Calculated properties

Crystal; Space group; System; Method; Remark; Result
antiparallel bilayer of CdI2-type ZnCl2 on GaS in AbbA CbA stacking; -; sites lettered from the bottom, anions in capitals, strained to a common lattice; LDA; not checked against measurements; calculated band gap 2.42 eV
Co at the coherent interface of Cu(111) with two sheets of h-BN; -; one solute atom per 0.66 nm², matched at 1:1 surface cells, rotated by 0°, BN strained by 0.7% and 0.7%; r²SCAN+rVV10; "the same calculation in r2SCAN missed its lab check; an idealized interface, with no sites tried inside the BN"; "ΔW_sep per solute atom (Rice-Wang), solute on the Cu fracture surface, negative for embrittlement 0.01 eV; change in work of separation per unit area (solute on the Cu fracture surface) 0.00 J m⁻²"
charge-compensated Y-doped HfO2, space group Pbcn (No. 60), 6.25% cation-site doping, 1.56% of O sites vacant; -; clamped to the polar phase's (001) plane at -3% biaxial strain, in its own lowest orientation, one quasi-random Hf30Y2O63 cell; HSE06 on r²SCAN+rVV10 geometries; not checked against measurements; "E_HOMO − E_HOMO(polar Pca2_1 film), anion-aligned -0.35 eV; conduction band minimum relative to that of the polar Pca21 film (aligned at the anions) -0.36 eV"
O2 on the mixed aluminum/ruthenium-terminated RuAl (110) surface; -; -; detailed balance with unit sticking on rev-vdW-DF2; "this method missed its lab check on binding energies; some starts fell apart, so it may be short-lived"; "log10(k_d/s⁻¹) for desorption at 200 °C -7.2; log10(k_d/s⁻¹) for desorption at 300 °C -3.1; log10(k_d/s⁻¹) for desorption at 400 °C -0.3"
amorphous-phase LaAlO3; -; reaction Al-O + NH3 → Al-NH2 + H-O of one molecule with one Al-O bond, mean over 3 typical bonds; r²SCAN on r²SCAN+rVV10 geometries; "barely checked against measurements; a learned potential made the glass; probably about 0.2 eV too low, to judge by coupled cluster on molecules; the search is unsure in glasses with a metal; at some sites the attacked bond doesn't fully break; at some sites it includes a lasting rearrangement of the glass"; ΔE‡ (relative to the separated gas molecule and glass) 2.39 eV
Ti substituting for Al at the coincidence interface of Al3Sc(111) with Ta-terminated WC-type TaN(0001); -; one solute atom per 0.87 nm², matched at 1:4 surface cells, rotated by 0°, TaN strained by -1.6% and -1.6%; r²SCAN; "this method missed its lab check; an idealized interface, with no sites tried inside the TaN; the host has moments that may be an artifact; the conductor would break within itself first"; "Rice-Wang change in work of separation per solute atom, solute on the Al3Sc fracture surface (negative if embrittling) -0.07 eV; change in ideal work of separation per unit area on solute segregation, solute remaining on the Al3Sc surface -0.01 J m⁻²"
tin-doped HfO2 in the polar Pca2_1 phase, Sn on 6.25% of cation sites; -; clamped to the polar phase's (111) plane at -2% biaxial strain, in its own lowest orientation, one quasi-random Hf30Sn2O64 cell; r²SCAN+rVV10; -; "ECN(Sn) 6.7; mean bond distance of Sn to its bonded neighbours 2.108 Å; ECN(Hf) 6.8; mean bond distance of Hf to its bonded neighbours 2.117 Å; ECN(O) 3.4; mean bond distance of O to its bonded neighbours 2.115 Å"
GaInO4Zn; #10; substitutional lithium impurity at the zinc site neighboring a substitutional nitrogen impurity at the oxygen site, with its cations ordered, on the O site with 2 Ga + 2 Zn neighbours at a mean 2.03 Å, net spin 2 μB at charge +2 and 1 μB at charge +1, in a metastable form at charge +1; r²SCAN; "one charge is never the lowest (negative U); from an extrapolated curve; such values missed their lab check"; "energy released on relaxing charge state +2 from the equilibrium geometry of charge state +1 to its own 1.15 eV; S (q = +2, from the q = +1 geometry) 47"
zinc-blende GaP; F-43m; N on P's site next to a vacancy of Ga, charge -2, spin 1/2, about C1 symmetry, nucleus: P with 4 Ga at 2.36 to 2.41 Å, 3.96 Å from the atom with the most spin; PBEsol on HSE06 geometries; "the isotropic part lacks core polarization; in a test radical the isotropic part was over 25% off the all-electron value"; "³¹P isotropic hyperfine interaction a_iso 34.9 MHz; anisotropic part of the ³¹P hyperfine tensor, (A∥ − a_iso)/2 15.9 MHz"
monoclinic HfO2; P21/c; Zr on Hf's site next to interstitial H, charge 0, spin 1/2, about C1 symmetry, nucleus: Hf with 7 O at 2.05 to 2.25 Å, 3.53 Å from the atom with the most spin; DD-PBE0 on HSE06 geometries; this charge is never the stable one; spin-up minus spin-down electron count in the atom's Voronoi cell 0.010 electrons
CTi; #225; tin hopping between interstitial positions; RPBE on r²SCAN geometries; not checked against measurements; "migration barrier in all three dimensions 4.67 eV; transition-state solution energy of Sn, highest saddle, vs. elemental bulk Sn 13.70 eV; E_int − E_min, with E_int for the true interstitial and E_min for the lowest-energy form, on a host site 3.32 eV; migration barrier for purely interstitial diffusion, without occupying a host lattice site 1.35 eV"
Ba- and Ta-codoped o-Hf0.5Zr0.5O2 (Pca2₁), Ba at 3.12% and Ta at 6.25% of the cation sublattice; -; stress-free, one quasi-random Zr15Hf14Ta2BaO64 cell; r²SCAN+rVV10; not checked against measurements; "B_H 205 GPa; VRH shear modulus 107 GPa"
P substituted at the Mo position in non-crystalline MoN; -; mean over sites; PBEsol on r²SCAN geometries; "not checked against measurements; a learned potential made the glass; some hops don't start from their lowest state; some hops end in hardly any well; sites were chosen for an easy hop of the host's atom"; migration barrier into a neighboring Mo vacancy 1.03 eV
β-Si3N4(10-10) with 4.5 NH2 and 4.5 NH per nm²; -; "band of the C-H stretch of CH3 bonded to N (the higher in wavenumber of 2 such; one mode per cell) at the reacting site after the step N-H* + Hf(NMe2)4 → N-Hf(NMe2)3* + HNMe2, 1.3 nm² cell"; PBEsol; the product may have lower forms; avg. bond length (stretching bonds) 1.106 Å
hydrogenated amorphous silicon carbide (SiC:H) with 42% H (modelled as Si40C44H60); -; reaction Si-CH3 + HBr → Si-Br + CH4 of one molecule with one Si-CH3 bond, at one 1.86 Å bond picked as typical, with the attacked Si bonded to 4 C, and the leaving C to 3 H and 1 Si at angles of 107°, 113° and 114° to the bond; PBE0-D3(BJ) on r²SCAN+rVV10 geometries; "barely checked against measurements; the glass is a bond-switching model; probably about 0.2 eV too low, to judge by coupled cluster on molecules; the highest of 2 saddles"; "ΔE‡ (relative to the separated gas molecule and glass) 1.66 eV; E_a (from the molecule's lowest state next to the bond) 1.70 eV"
monoclinic P21/c ZrO2 co-doped with Si (6.25%) and Ce (6.25%) on the cation sublattice; -; stress-free, one quasi-random Zr28Si2Ce2O64 cell; r²SCAN+rVV10; the monoclinic phase is strongly distorted; mean bond distance of Ce to its bonded neighbours 2.256 Å